DFT results

[RPBE] Mn solute at the Σ7(321)[-111] STGB of fcc Ir, one solute per 0.83 nm² of boundary area (remark: the same calculation in r2SCAN missed its lab check): ΔE_seg for the most stable segregation site, bulk Ir substitutional reference (negative = attractive) = -0.02 eV
[r²SCAN] interfacial Th at coincident Ir(111)/TiN(001), 1.02 nm² of interface per solute atom, surface cell ratio 16:11, relative rotation 4.3°, residual TiN strain 3.6% / 0.3% (remark: not checked against measurements; an idealized interface, with no sites tried inside the TiN): ΔE_seg for the most stable segregation site, bulk Ir substitutional reference (negative = attractive) = -1.75 eV